wurtzite zinc oxide (P6$_3$mc), O-site As, charge 0, spin 1/2, about Cs symmetry, nucleus: Zn with 3 O at 1.96 to 1.98 Å and 1 As at 2.35 Å, 2.35 Å from the atom with the most spin by PBEsol on HSE06 geometries → zinc-67 nuclear quadrupole coupling constant (NQCC) 17.7 MHz, atomic spin population (Voronoi partitioning) 0.049 electrons